Task: estimate the DFT-r2SCAN result for an In atom (with a share of the trapped electrons; neighbours O at 2.09, 2.18, 2.19 and 2.19 Å; nearest metal In at 2.86 Å; 2.59 Å from the defect) at interstitial H (charge -1; as a hydroxyl; nearest metals In at 2.6 Å, Zn at 2.6 Å, Ga at 3.0 Å, Ga at 3.0 Å and Ga at 3.1 Å) in low-density a-InGaZnO4 model with ρ = 5.24 g·cm⁻³ (remark: not checked against measurements; a learned potential made the glass; metals trap two of the electrons, and in HSE06 such forms are almost never as stable as charge +1; without the cell's charged background, about 0.2 eV higher per unit of positive charge; with the core hole its sign may differ).
Answer: In 1s binding energy shift without final-state effects, relative to the In average in the defect-free film 0.09 eV and initial-state indium 1s core-electron binding energy minus that of the same atom without the defect 0.33 eV